{"compound": "CdBeSi2P4", "space_group": "I-4", "system": "under an applied pressure of 16 GPa", "method": "PBEsol", "calculated Eg (direct) [eV]": 1.121}
{"compound": "KYTiO4", "space_group": "P4/nmm", "method": "PBEsol", "calculated Eg (direct) [eV]": 2.355}
{"compound": "periclase (magnesium monoxide)", "method": "GW (G0W0 from LDA)", "calculated Eg (direct) [eV]": 7.652, "expt.": "band gap = 7.6 eV"}
{"compound": "InAl3N4", "space_group": "P-43m", "method": "HSE06", "calculated Eg (direct) [eV]": 3.611}
{"compound": "WZ aluminium arsenide", "system": "under biaxial strain of +2.4% in the (10-10) plane", "method": "HSE06@PBE", "calculated Eg (direct) [eV]": 2.253, "expt.": "unstrained AlAs (zincblende, F-43m): smallest direct gap = 2.95 eV (300 K)"}
{"compound": "Pb7SnS2Se6", "space_group": "Pm", "method": "HSE06@PBE", "calculated Eg (direct) [eV]": 0.489}
{"compound": "AlGa5N6", "space_group": "P3m1", "method": "LDA", "calculated Eg (direct) [eV]": 2.292}
{"compound": "Sc4C2TeSe", "space_group": "R3m", "method": "HSE06", "calculated Eg (direct) [eV]": 0.978}